DFT results

We ran Meep, on r2SCAN with the gap of HSE06 on Bi2BaO4 [C2/m] (gap: own, wavelength: 532, pitch: 239, height: 266) and found that its flat-lens zone efficiency η under 532 nm illumination is 27 %.

We ran r2SCAN on Hf6NiAl2 [P-62m] and found that its E_form is -0.37 eV per atom.

We ran Boltzmann equation in PET-OMat, on a structure that the potential relaxed and DFT didn't on Cr2BaO4 [Pmmn] (temperature: 300) and found that its phonon ⟨Γ/ω⟩ at room temperature (MLIP, BTE) is 0.86 %, its wave-like tunneling fraction of κL at room temperature from the Boltzmann transport equation with a machine learning potential is 2.96 %, its four-phonon scattering fraction for heat-carrying phonons at room temperature (BTE, MLIP) is 4.4 % and its phonon mean free path at 50% cumulative lattice thermal conductivity at room temperature (BTE, machine-learning potential) is 20.6 nm.

When BaCdS2 [Pnma] is calculated with HSE06, the calculated electronic band gap is 2.78 eV.

We ran vdW-DF-cx on trigonal Bi2Ge2Te5 and found that its atomic volume is 30.4 Å3/atom.

When GaNb4C3 [P6_3/mmc] is calculated with r2SCAN, the phonon-limited resistivity at room temperature along the most conductive direction (r2SCAN, with any spin-orbit correction) is 29.70 μΩ·cm.

We ran HSE06 on AlLa3O6 [Cmc2_1] and found that its lattice thermal conductivity κa at room temperature (Boltzmann transport, HSE06 hybrid functional) is 2.51 W/m-K, its lattice thermal conductivity along the b axis at room temperature from the Boltzmann transport equation with HSE06 is 1.84 W/m-K, its HSE06 κph(300 K) along the crystallographic c axis from the Peierls–Boltzmann equation is 3.70 W/m-K, its mean free path above which phonons carry half of the heat at room temperature (Boltzmann transport, HSE06) is 28.5 nm, its direction-averaged LTC in the isotopically pure limit at room temperature (phonon BTE at the HSE06 level) is 2.68 W/m-K and its relative contribution of four-phonon processes to the scattering of heat-carrying modes at room temperature, from the Boltzmann transport equation with HSE06 is 9.2 %.

When In2CTe [I-42d] is calculated with r2SCAN, the bulk modulus B is 71 GPa.